First-principles data

With PBE0-D3(BJ), we obtain for gaseous [BeEt2]2 a dipole moment of the molecule, μ of 1.69 D, a HOMO eigenvalue of -7.00 eV, a calculated HOMO/LUMO gap, ΔEH-L of 6.49 eV, an E_ZPVE of 692.1 kJ mol⁻¹, a S°_298 of 507 J/(mol K) and a harmonic wavenumber of the strongest infrared band of 730 1/cm.

With LAK on r2SCAN geometries, we obtain for an In atom (bonded to 5 O; to 6 O without the defect; 2.50 Å from the defect) at an O vacancy (charge 0; the missing O was bonded to 2 In and 1 Zn; nearest metals In at 1.8 Å, Zn at 2.2 Å, In at 2.5 Å, Ga at 3.3 Å and In at 3.6 Å) in low-density a-InGaZnO4 (ρ = 4.75 g/cm³) (remark: such values missed their lab check, which had only other elements; a learned potential made the glass; includes a lasting rearrangement of the glass) a C_Q (e²qQ/h) of ¹¹⁵In of 232 MHz.

Calculations on the vapor-phase conversion of Al(C2H5)3 and OH into Al(CH3CH)(C2H5)2 and H2O by an abstraction mechanism with r2SCAN-D4//ωB97X-D3(BJ) yield an enthalpy of reaction at 298 K of -111.7 kJ mol⁻¹.

Calculations on an O atom (of a hydroxyl; neighbours Zn at 2.00 Å (which has 4 O), In at 2.13 Å (6 O), In at 2.22 Å (6 O); H at 1.026 Å; 1.03 Å from the defect) at interstitial H (charge +1; as a hydroxyl; nearest metals Zn at 2.2 Å, Zn at 2.6 Å, In at 2.6 Å, In at 2.7 Å and In at 2.8 Å) in amorphous mixed oxide of indium, gallium and zinc in the atomic proportions 4:2:3 with LAK with a full core hole on r2SCAN geometries (remark: such values missed their lab check; a learned potential made the glass) yield an E_onset(with defect) − E_onset(without defect) for the same atom's O K-edge absorption of 2.05 eV and a shift of the intensity-weighted mean energy of the O K-edge absorption vs. the same atom with the defect absent of 1.33 eV.

With hybrid DFT (HSE06), we obtain for Zn-site La in ordered inverse spinel zinc orthostannate [P4122, no. 91] (4c Wyckoff site, 4 O neighbors at an average of 1.99 Å, chemical potentials referenced to the elemental phases (Δμi = 0)) (remark: a hybrid suits this metal reservoir poorly; not checked against measurements) a ΔHf (EF = E_VBM + Eg/2) of -4.84 eV, a most stable charge state with the Fermi level at midgap of 1 e and a formation energy E_f of the defect with charge +1 for a Fermi level at the top of the valence band of -6.51 eV.

With LAK on r2SCAN geometries, we obtain for an H atom (of a hydroxyl; nearest O at 0.981 and 1.54 Å; its O has Ga at 1.93 Å (which has 5 O), Ga at 1.96 Å (5 O)) at interstitial H (charge -1; as a hydroxyl; nearest metals Ga at 2.4 Å, Ga at 2.5 Å, Ga at 2.5 Å, Ga at 2.6 Å and Ga at 2.7 Å) in Ga2O3 in the amorphous phase (remark: such values missed their lab check, which had only other elements; a learned potential made the glass; metals trap two of the electrons, and in HSE06 such forms are almost never as stable as charge +1; includes a lasting rearrangement of the glass) an electric quadrupole coupling constant C_Q of the ²H nucleus of 0.221 MHz and an electric-field-gradient (EFG) asymmetry η of 0.04.

With r2SCAN+rVV10//rev-vdW-DF2, we obtain for Ru(CH3)F4 adsorbed on Ru(0001) (remark: the same calculation in rev-vdW-DF2 missed its lab check; some starts fell apart, so it may be short-lived) an energy of formation from Ru(s), CH4(g), HF(g) and H2(g) of -0.32 eV.

Calculations on a surface Si atom (bonded to 3 Si, and to N of the adsorbate; 0.3 Å below the adsorbate-free surface's top heavy atom) beside intact adsorbed trisilylamine on bare Si(100) in the p(2×2) buckled-dimer reconstruction (coverage 0.85 × 10¹⁴ cm⁻²) with r2SCAN+rVV10 (remark: at best metastable, as a reacted form is lower) yield a min. Si-Si bond distance of 2.38 Å, a max. Si-Si bond distance of 2.42 Å and a Si(surface)-N(adsorbate) bond distance of 1.95 Å.

Calculations on NH* dissociation into H* and N* on Rh(111) with 7.9 preadsorbed NH per nm² (lateral cell area: 1.01 nm²) with optB88-vdW//rev-vdW-DF2 (remark: the same calculation in rev-vdW-DF2 missed its lab check on clean surfaces' barriers; the layer rearranges into a higher form than its reference, and a lower one may exist) yield a forward barrier Ea,fwd, referenced to the adsorbed reactant of 1.20 eV, a reverse activation barrier from the separately adsorbed products of 0.85 eV and a TS energy shift, covered minus clean surface, gas-referenced of 1.45 eV.

Calculations on the gas-phase reaction NbH5 + H2O → NbH4(OH) + H2 with ωB97M(2)//ωB97M-V (remark: not checked against measurements; the reactants first form a complex; the barrier from the reactants' complex may be much higher) yield a one-step activation enthalpy at 298 K relative to the separated reactants of -68.8 kJ mol⁻¹.

Calculations on Na migration by the interstitial mechanism in Si2N2O [Cmc21] (path: the lowest for long-range travel along one line, charge +1) with hybrid DFT (HSE06) (remark: not checked against measurements) yield a ΔP_min, lowest principal value of the transition-state elastic dipole tensor less the orientational average of the ground-state one (P > 0 for expansion) of 0.2 eV, a ΔP2 (ΔP1 ≤ ΔP2 ≤ ΔP3), principal values of the saddle-point elastic dipole minus the orientation-averaged ground-state dipole, positive = expansive of 0.4 eV and a largest eigenvalue of ΔPij = Pij(saddle) − ⟨Pij(ground state)⟩ averaged over orientations (positive for lattice expansion) of 7.9 eV.

Calculations on the reaction Ru(tmm)(CO)3 → Ru(tmm)(CO)2* + CO (Ru(tmm)(CO)3 = tricarbonyl(trimethylenemethane)ruthenium) on wurtzite CoO(0001) with 5.7 bridging OH per nm² (a model of cobalt's native oxide) (1.40 nm² cell, gas at 10 Pa) with transition-state theory on HSE06-D3(BJ)//r2SCAN+rVV10 (remark: r2SCAN+rVV10 missed its lab check on sticking probabilities; a lower path may exist) yield a lg(r_net / s⁻¹) per site, competing pathways excluded, T = 150 °C of -15.3, a lg(r_net / s⁻¹) per site, competing pathways excluded, T = 250 °C of -12.5, a lg(r_net / s⁻¹) per site, competing pathways excluded, T = 350 °C of -10.6 and a lg(r_net / s⁻¹) per site, competing pathways excluded, T = 450 °C of -9.2.